Computed values

r2SCAN with semicore states gives an O atom (bonded to 2 Ga and 2 Zn at 1.91 to 2.13 Å) in gallium zinc oxide (amorphous, 1 Ga per 1 Zn) (undefected host, quenched structure no. 8) (remark: such values missed their lab check; a learned potential made the glass) a quadrupole coupling C_Q of ¹⁷O of -3.48 MHz.

HSE06 on r2SCAN geometries predicts that an O atom (neighbours Ga at 1.80 Å (which has 4 O), Ga at 1.84 Å (3 O); 2.34 Å from the defect) at an O vacancy (charge 0; the missing O was bonded to 3 Ga; nearest metals Ga at 1.2 Å, Ga at 1.7 Å, Ga at 2.6 Å, Ga at 3.1 Å and Ga at 3.1 Å) in gallium zinc oxide (amorphous, 5 Ga per 1 Zn) (remark: such values missed their lab check; a learned potential made the glass; includes a lasting rearrangement of the glass) has a quadrupole coupling C_Q of ¹⁷O of 5.56 MHz and a field-gradient asymmetry η of 0.79.

r2SCAN meta-GGA predicts that an O atom (bonded to 2 Ga and 1 Zn; 3.19 Å from the defect) at an O vacancy (charge 0; the missing O was bonded to 2 Ga and 1 Zn; nearest metals Ga at 1.6 Å, Zn at 1.8 Å, Ga at 2.3 Å, Ga at 2.5 Å and Zn at 3.4 Å) in gallium zinc oxide (amorphous, 2 Ga per 1 Zn) (remark: such values missed their lab check; a learned potential made the glass) has a quadrupole coupling C_Q of ¹⁷O of 4.50 MHz and a field-gradient asymmetry η of 0.32.

HSE06 on r2SCAN geometries predicts that an O atom (bonded to 3 Ga; 2.48 Å from the defect) at an O vacancy holding two H (charge 0; as two H on metals; the missing O was bonded to 1 In and 2 Ga; nearest metals In at 1.9 Å, Ga at 2.0 Å, Ga at 2.5 Å, Ga at 3.2 Å and Ga at 3.6 Å) in amorphous phase of In-Ga-Zn-O with 2:3:1 cation stoichiometry (remark: such values missed their lab check; a learned potential made the glass; includes a lasting rearrangement of the glass) has a quadrupole coupling C_Q of ¹⁷O of 3.67 MHz.